DFT results

Ga2SbP (I-42d, tetragonal)
functional: HSE06
HSE06 Raman shift of the most intense line above 50 cm⁻¹: 196 1/cm
HSE06 differential Raman cross section per unit volume of the most intense peak above 50 cm⁻¹: 2936.9 10⁻⁹ per cm and steradian
HSE06 differential Raman cross section per unit volume summed over all non-LO lines above 50 cm⁻¹: 8374.2 10⁻⁹ per cm and steradian
fraction of the total integrated Raman intensity in the strongest peak (HSE06): 35 %
highest zone-centre vibrational wavenumber from HSE06, excluding the LO shift: 360 1/cm